PBEsol predicts that Ru2AuAl3 (space group P4/mmm) (on the lattice of Ru2CuAl3) has an ab-plane electron-phonon resistivity at room temperature of 4.894 micro-ohm cm, a phonon-limited electrical resistivity ρc at room temperature of 6.859 micro-ohm cm and a 300 K electron mean free path of 30.67 nm. TASK predicts that Ga5N4Sb (space group I-4m2) (remark: doubtful) has an electronic DOS in a window of about ±0.2 eV centered on the Fermi energy of 0.155 states/eV per atom. r²SCAN gives V2PtGa (space group P4/mmm) an electrical resistivity at 300 K of 28.2 micro-ohm cm. HSE06 predicts that CuCd2GaSe4 (space group I-42m) (using the CuHg2GaSe4 cell parameters) has a computed direct gap Eg,dir of 1.312 eV.